First-principles data

* fluorinated wurtzite ZnO(0001), with 5.6 bridging F per nm², recoil ejection of O from the surface, 1.08 nm² slab at 0 K, O launched at 8.959 eV along the outward normal from 1.69 Å below the top atom, 4 bonds to substrate Zn, single run: r2SCAN molecular dynamics F_restoring on O at t = 5.26 fs 1.94 eV/Å, F_restoring on O at t = 10.82 fs 2.87 eV/Å, F_restoring on O at t = 15.9 fs 4.00 eV/Å, F_restoring on O at t = 23.02 fs 3.75 eV/Å, F_restoring on O at t = 32.09 fs 2.48 eV/Å, F_restoring on O at t = 43.14 fs 1.17 eV/Å